Computed values

gas-phase dissociation Hdmae → NMe2 + CH2CH2OH, parent molecule: 2-dimethylaminoethanol by PBE0-D3(BJ)//ωB97X-D3(BJ) (remark: not checked against measurements) → bond dissociation energy (BDE) at 0 K 3.24 eV
bond scission in a free Ga(SiCl3)Cl2 molecule to form GaCl2 and SiCl3 by B2GP-PLYP-D3(BJ)//ωB97X-D3(BJ) (remark: not checked against measurements) → bond dissociation energy (BDE) at 0 K 2.89 eV
gas-phase dissociation GeF4(PMe3) → GeF4 + PMe3 by r²SCAN-D4//ωB97X-D3(BJ) (remark: not checked against measurements) → bond dissociation energy (BDE) at 0 K 0.99 eV
gas-phase dissociation GaMe(NMe2) → GaMe + NMe2 by B2GP-PLYP-D3(BJ)//ωB97X-D3(BJ) (remark: not checked against measurements) → bond dissociation energy (BDE) at 0 K 1.63 eV